{"compound": "orthorhombic Sr4SSe3", "space_group": "Cmmm", "method": "PBEsol", "remark": "doubtful", "effective mass of electrons [m₀]": 0.38}
{"compound": "monoclinic Li3BrICl", "space_group": "Cc", "system": "ε_biax = +1.5% in the (100) plane", "method": "r²SCAN", "calculated minimum direct energy gap [eV]": 5.033}